Simulation summary

At the PBEsol level, a N_O center (site 3 of 5) in In2GeSiO7 (#8) (on 1 of 21 sublattice sites) shows a net spin magnetization integrated over the cell of 1 Bohr magnetons and a maximum local spin moment of 0.523 Bohr magnetons.

According to MS2, AgAuPb8 (#21) has a computed bandgap energy of 0.0 eV.

According to PBEsol, the (100) surface plane of MoSi2-type Cr2Al (slab thickness = 7.3 Å) (remark: doubtful) has a γ_surf of 3.1 J m⁻².

At the PBE+U level, HfTiSiGeO8 (I-4m2) (remark: doubtful) shows a conduction-band effective mass of 5.96 m_0.

At the LAK level, Fe3Ni5 (#38) shows a net magnetic moment μ of 1.5 μ_B/atom.

At the PBE level, the (100) surface of Sc3In2N5 (C2/m) (13.8 Å film) (remark: doubtful: it includes the strain energy of another functional's geometry) shows a γ_surf of 2.2 J m⁻².

At the PBE+D3(BJ) level, a sheet of ordered SnS1.5Se0.5 (#8) (layer number N = 1) (remark: doubtful) shows a conduction-band effective mass of 0.36 m_0.

According to PBEsol, ordered Sn0.5Si0.5O2 (#20) has a bulk modulus of 10 GPa.

According to PBE, the (010) surface plane of FeB-type YNi (slab thickness = 4.1 Å) (remark: doubtful) has a N(E) within ~0.2 eV of E_F of 0.465 states/eV per atom.

According to r²SCAN, the (11-20) surface plane of ordered Sn0.25Si0.75 (#156) (8.1 Å layer with hydrogen surface passivation) (remark: doubtful: it includes the strain energy of another functional's geometry) has a surface energy referenced to the bulk and molecular H2 of 0.102 J m⁻².

At the HSE06@PBE level, the (001) surface plane of sodium tetrathioarsenate (#114) (slab thickness = 18.0 Å) shows an ionization potential (IP) of 6.6 eV.

According to PET-OMat-S (machine-learned potential), a V_Ge (q = 0) center (site 5 of 5) in SnGe5 (#156) (Ge-rich environment, 24 atoms per supercell) has a formation enthalpy of 1.3 eV.